Simulation summary

1. Cu2Cr3SbS8 (R-3m), neutral S interstitial, 28-atom cell, from the pure elements: r2SCAN+rVV10 (remark: doubtful: it includes the strain energy of another functional's geometry) E_form 2.26 eV
2. Fe6ZnInN2 (Fm-3m, no. 225), neutral In vacancy defect, pure-element reservoirs, 40-atom supercell: MACE-MPA-0 (machine-learned potential) E_form 0.91 eV